Computed values

Task: estimate the learned potential, on a structure that it relaxed and DFT didn't result for the (103) surface of Fe2Pt3Al in P4/mmm (slab: large).
Answer: ΔE_O* (MLFF energy and relaxation, not DFT-relaxed) -0.584 eV

Task: estimate the learned potential, on a structure that it relaxed and DFT didn't result for InAu5Pr3(102) surface in Amm2 (slab: large).
Answer: ΔE_O* (MLFF energy and relaxation, not DFT-relaxed) -2.13 eV